Calculated properties

| Compound | Symmetry | Case | Method | Remark | Result | lab value |
|---|---|---|---|---|---|---|
| hexagonal NbMoSe4 | #187 | substitutional arsenic impurity at the selenium site (next to 3 Nb), 6.25% As-doped | PBE+D3(BJ) | - | lattice constant a 3.363 angstrom; c-axis length 12.14 angstrom; mean dopant–neighbour distance over the 3 closest atoms 2.580 angstrom; volume change per atom -1.129 % | - |
| hexagonal La5Sn3 | #193 | - | DFT-r2SCAN | - | lattice constant a 9.519 angstrom; c-axis length 7.077 angstrom | - |
| hexagonal TiO2 (titanium dioxide) | #180 | - | DFT-PBEsol | - | lattice constant a 5.708 angstrom; c-axis length 6.271 angstrom; calculated density 2.249 g/cm^3; mean distance to the closest neighbouring atom 1.807 angstrom; minimum distance between any two atoms 1.807 angstrom | TiO2 (tetragonal): density = 4.25 g/cm³ (theoretical (fully dense)) |
| rhombohedral InAlPSb | #160 | substitutional beryllium impurity at the aluminum site, 25% Be-doped | DFT-r2SCAN | - | lattice constant a 4.198 angstrom; c-axis length 20.88 angstrom; mean dopant–neighbour distance over the 4 closest atoms 2.406 angstrom; volume change per atom -3.406 % | - |
| MgIn2HfO6 | P-3m1 | - | DFT-r2SCAN | - | lattice constant a 3.481 angstrom; c-axis length 12.07 angstrom; calculated density 6.926 g/cm^3; mean distance to the closest neighbouring atom 2.089 angstrom; minimum distance between any two atoms 1.994 angstrom | - |
| trigonal Ga2CO | #156 | substitutional phosphorus impurity at the carbon site, 1 of 9 replaced | DFT-PBEsol | - | lattice constant a 3.363 angstrom; c-axis length 5.263 angstrom; mean dopant–neighbour distance over the 4 closest atoms 2.299 angstrom; volume change per atom 4.542 % | - |
| monoclinic HfTi3O8 | #8 | substitutional niobium impurity at the titanium site (11-fold site), 11.1% Nb-doped | DFT-PBEsol | - | lattice constant a 12.41 angstrom; lattice constant b 3.827 angstrom; c-axis length 6.668 angstrom; ⟨dNN⟩ at the dopant site 1.806 angstrom; volume change per atom 1.235 % | - |
| zinc blende boron arsenide | - | substitutional tin impurity at the arsenic site, 1 of 16 replaced | DFT-PBEsol | - | lattice constant a 4.804 angstrom; mean dopant–neighbour distance over the 4 closest atoms 2.214 angstrom; volume change per atom 1.656 % | - |
| cubic Pd2LiBi | #225 | - | DFT-PBEsol | - | lattice constant a 6.449 angstrom; calculated density 10.62 g/cm^3; mean distance to the closest neighbouring atom 2.792 angstrom; minimum distance between any two atoms 2.792 angstrom | - |
| tetragonal CsRbClBr | #99 | - | DFT-PBEsol | - | lattice constant a 4.065 angstrom; c-axis length 8.164 angstrom; calculated density 4.108 g/cm^3; mean distance to the closest neighbouring atom 3.482 angstrom; mean bond length at the Br site for 14-fold coordination 3.784 angstrom | - |
| cubic Ag4Br3Cl | #221 | - | DFT-PBE | - | lattice constant a 5.789 angstrom | - |
| orthorhombic Ba2SrTi3O9 | #38 | substitutional cesium impurity at the barium site (site 1 of 2), 1 of 4 replaced | DFT-PBEsol | - | lattice constant a 3.915 angstrom; lattice constant b 5.748 angstrom; c-axis length 17.20 angstrom; mean dopant–neighbour distance over the 12 closest atoms 2.921 angstrom; volume change per atom 3.075 % | - |
| ThGe2 (thorium digermanide) | - | (001) thin film, with a thickness of about 10 Å | DFT-PBEsol | - | lattice constant a 4.117 angstrom; lattice constant b 16.76 angstrom; mean distance to the closest neighbouring atom 2.730 angstrom; out-of-plane distance between the outermost atoms 8.086 angstrom | - |
| GaAlS3 | C2/m | - | DFT-PBE | - | lattice constant a 15.53 angstrom; lattice constant b 3.657 angstrom; c-axis length 7.059 angstrom; calculated density 3.279 g/cm^3; mean distance to the closest neighbouring atom 2.329 angstrom; β (conventional cell) 102.9 deg | - |
| HfTiN2 | Pmmm | C substituting for N (next to 2 Hf and 4 Ti), under +0.5% of biaxial strain in the (100) plane ({110} on the underlying cubic axes), 1 in 16 | DFT-PBEsol | - | lattice constant a 3.088 angstrom; lattice constant b 3.111 angstrom; c-axis length 4.389 angstrom; mean dopant–neighbour distance over the 6 closest atoms 2.165 angstrom; volume change per atom 0.216 % | - |
| MnRh2Pd2In | Pm | - | DFT-PBEsol | - | lattice constant a 5.485 angstrom; lattice constant b 3.912 angstrom; c-axis length 8.226 angstrom; β (conventional cell) 90.15 deg | - |
| rhombohedral Ga4AlN3P2 | #160 | substitutional silicon impurity at the nitrogen site (next to 1 Al and 3 Ga), 16.7% Si-doped | DFT-PBEsol | - | lattice constant a 3.463 angstrom; c-axis length 44.32 angstrom; mean dopant–neighbour distance over the 4 closest atoms 2.413 angstrom; volume change per atom 6.934 % | - |
| SbAlSe3 | P3m1 | Ti substituting for Sb, 25% Ti | PBE+D3(BJ) | - | lattice constant a 3.915 angstrom; c-axis length 9.530 angstrom; mean dopant–neighbour distance over the 6 closest atoms 2.604 angstrom; volume change per atom -2.961 % | - |
| GeC | - | sheet | DFT-PBE | - | lattice constant a 3.255 angstrom; mean distance to the closest neighbouring atom 1.879 angstrom; out-of-plane distance between the outermost atoms 0.000 angstrom; mean bond length at the Ge site for 3-fold coordination 1.879 angstrom | - |
| trigonal Pb3SeTe2 | #164 | - | DFT-PBE | - | lattice constant a 4.552 angstrom; c-axis length 11.15 angstrom; calculated density 7.935 g/cm^3; mean distance to the closest neighbouring atom 3.197 angstrom; minimum distance between any two atoms 3.132 angstrom | - |
| NbWSe4 | Cm | - | PBE+D3(BJ) | - | lattice constant a 12.57 angstrom; lattice constant b 3.355 angstrom; c-axis length 5.809 angstrom; calculated density 8.131 g/cm^3; mean distance to the closest neighbouring atom 2.544 angstrom; β (conventional cell) 98.87 deg | - |
| rhombohedral TiNbCN | #160 | substitutional manganese impurity at the titanium site, 1 of 7 replaced | DFT-PBE | - | lattice constant a 3.086 angstrom; c-axis length 15.20 angstrom; mean dopant–neighbour distance over the 6 closest atoms 2.183 angstrom; volume change per atom -0.445 % | - |
| Cu2HfP2 | P-3m1 | Te substituting for P, 1 in 12 | DFT-PBEsol | - | lattice constant a 3.793 angstrom; c-axis length 6.160 angstrom; mean dopant–neighbour distance over the 7 closest atoms 2.788 angstrom; volume change per atom 3.361 % | - |
| hexagonal WVN2 | #194 | - | DFT-PBE | - | lattice constant a 2.799 angstrom; c-axis length 11.14 angstrom | - |
| trigonal CrMoCN | #156 | substitutional titanium impurity at the molybdenum site, 1 of 9 replaced | DFT-PBE | doubtful | lattice constant a 2.810 angstrom; c-axis length 5.433 angstrom; mean dopant–neighbour distance over the 6 closest atoms 2.163 angstrom; volume change per atom -0.223 % | - |
| monoclinic Mg2CdO3 | #12 | - | DFT-PBEsol | - | lattice constant a 13.59 angstrom; lattice constant b 3.096 angstrom; c-axis length 6.262 angstrom; β (conventional cell) 103.8 deg | - |
| trigonal ScGaN2 | #156 | - | DFT-PBE | - | lattice constant a 3.368 angstrom; c-axis length 10.72 angstrom; calculated density 4.498 g/cm^3; mean distance to the closest neighbouring atom 2.016 angstrom; minimum distance between any two atoms 1.968 angstrom | - |
| trigonal NbWS2Te2 | #156 | substitutional tantalum impurity at the niobium site, 25% Ta-doped | PBE+D3(BJ) | doubtful: the cells may differ in a second way, such as a distortion that only some of them made, so their differences needn't come from the stated change | lattice constant a 3.396 angstrom; c-axis length 12.91 angstrom; mean dopant–neighbour distance over the 3 closest atoms 2.424 angstrom; volume change per atom 0.231 % | - |
| monoclinic LiBiCl4 | #12 | - | PBE+D3(BJ) | - | lattice constant a 11.96 angstrom; lattice constant b 3.926 angstrom; c-axis length 6.639 angstrom; calculated density 3.867 g/cm^3; mean distance to the closest neighbouring atom 2.629 angstrom; β (conventional cell) 99.67 deg | - |
| W4S5Te3 | Cm | - | PBE+D3(BJ) | - | lattice constant a 26.50 angstrom; lattice constant b 3.281 angstrom; c-axis length 5.617 angstrom | - |
| CdS (cadmium sulfide) | - | (11-20) thin film, with a thickness of about 8 Å | DFT-PBE | - | lattice constant a 6.817 angstrom; lattice constant b 7.255 angstrom; mean distance to the closest neighbouring atom 2.497 angstrom; out-of-plane distance between the outermost atoms 6.587 angstrom | - |
| half-Heusler MgPtSb | #216 | - | DFT-PBE | - | lattice constant a 6.349 angstrom; calculated density 8.853 g/cm^3; mean distance to the closest neighbouring atom 2.749 angstrom; minimum distance between any two atoms 2.749 angstrom | a = 6.263 Å (filled zincblende type) |